r2SCAN+rVV10 and r2SCAN predicts that 3R-zirconium(II) chloride (R3m) has a single-crystal elastic constant C11 of 145 GPa, a single-crystal elastic constant C12 of 27.8 GPa, a single-crystal elastic constant C13 of 11.5 GPa, a single-crystal elastic constant C33 of 38.8 GPa, a single-crystal elastic constant C44 of 8.8 GPa and a single-crystal elastic constant C14 of 2.2 GPa. r2SCAN meta-GGA predicts that B1 Nd3 O9 W1 (P6_3) has a single-crystal elastic constant C11 of 221 GPa, a single-crystal elastic constant C12 of 97.0 GPa, a single-crystal elastic constant C13 of 89.9 GPa, a single-crystal elastic constant C33 of 213 GPa and a single-crystal elastic constant C44 of 56.6 GPa.